crystal  space group  system  functional  remark  result
NbO-type WN (110) surface  -  6.7 Å film  r2SCAN  -  surface energy γ 3.63 J m-2
Ba2MgBi2 intermetallic  Cmc21  (110)-oriented surface, 4.8 Å film  HSE06  -  computed band gap 1.33 eV
Te4AsP3S2  Cm  -  HSE06+D3(BJ)  doubtful  ΔH_mix relative to Te2As2S (R-3m) and Te2P2S (R-3m) -7.530 meV/atom
KBa2TlI6  R3  neutral I vacancy (site 1 of 2), 30-atom cell  DSH  -  computed largest gap near EF 3.176 eV; computed energy separation between the highest filled and lowest empty states 1.981 eV; net magnetic moment of the simulation cell (spin only) 1 Bohr magnetons; maximum local spin moment 0.221 Bohr magnetons